1. α-cristobalite SiO₂(101) surface with 4.9 single silanol groups per nm², band of the O-H stretch of OH bonded to Si (the higher in wavenumber of 2 such; one mode per cell) at the reacting site before the step O-SiH2I* + H2O → O-SiH2(OH)* + HI (earlier: SiH2I2 binds at O-H and loses I as HI), 1.6 nm² cell: PBEsol (remark: not checked against measurements) infrared intensity (per cell, field normal to the surface) 37 km/mol